DFT results

interstitial Zn near the interface of amorphous Al2O3 on amorphous InGa3Zn2O8, 4.7 Å into the amorphous InGa3Zn2O8 from interface 2, bonded to 5 O at charge +2 | TASK (remark: one site in one model; shallow levels aren't counted; includes a wider rearrangement of the stack; the defect moves or rebonds away from this site) | lowest-formation-energy charge state across the whole amorphous InGa3Zn2O8 band gap 2 e